[r²SCAN+DMFT at 600 K with a fixed double counting, paramagnetic] Ti2Mn3Si (P63/mmc), double counting: fixed, bands: r2scan, kelvin: 600: DMFT spectral gap in the paramagnetic state = 0.0 eV, maximum persistent local magnetic moment along one axis in the paramagnetic state (DMFT) = 0.54 μB, largest DMFT instantaneous on-site magnetic moment (z component) = 2.04 μB